Simulation summary

| compound | symmetry | functional | result |
|---|---|---|---|
| Ra2PBr | R-3m | r²SCAN+rVV10 | electron effective mass 0.48 m₀ |
| Bi2PdHo5 | Pnma | r²SCAN+rVV10 | holmium 5d occupation number per atom 2.1; occupied Ho 5d band centre relative to EF -2.04 eV; palladium 4d occupation number per atom 9.1; occupied Pd 4d band centre relative to EF -3.87 eV; bismuth 6s occupation number per atom 1.6; occupied Bi 6s band centre relative to EF -11.57 eV |